First-principles data

the study of adsorption in HSE06 (starting from r2SCAN's structures) run on bismuth tantalum oxide (Bi3TaO7) (C2221, No. 20), (011) surface finished: energy of adsorption of CO from the Heyd–Scuseria–Ernzerhof (HSE06) functional = -0.17 eV
the study of adsorption in HSE06 (starting from r2SCAN's structures) run on cesium zinc arsenide (CsZn4As3) (P4/mmm, No. 123), (001) surface finished: energy of adsorption of CO from the Heyd–Scuseria–Ernzerhof (HSE06) functional = -0.09 eV
the study of adsorption in HSE06 (starting from r2SCAN+rVV10's structures) run on PtSbI (Pmmn, No. 59), (001) surface, slab: large finished: energy of adsorption of CO from the Heyd–Scuseria–Ernzerhof (HSE06) functional = 0.04 eV
the study of adsorption in HSE06 (starting from r2SCAN+rVV10's structures) run on Bi2TeBr (R-3m, No. 166), (0001) surface, slab: large finished: energy of adsorption of CO from the Heyd–Scuseria–Ernzerhof (HSE06) functional = 0.00 eV